DFT results

When the reaction Mo(N(CH3)2)4(g) + 2 NH3(g) → Mo(s) + 2 CH3NCH2(g) + 4 CH3NH2(g) is calculated with ωB97M-V with measured sublimation enthalpies (remark: this method missed its lab check), the reaction enthalpy at 298 K is 0.11 eV. We ran ωB97M(2) with measured sublimation enthalpies on the reaction Ru(tmm)(CO)3(g) + 11/2 O2(g) → Ru(s) + 7 CO2(g) + 3 H2(g) (tmm: trimethylenemethane) (remark: the same calculation in ωB97M-V missed its lab check) and found that its reaction enthalpy at 298 K is -23.72 eV.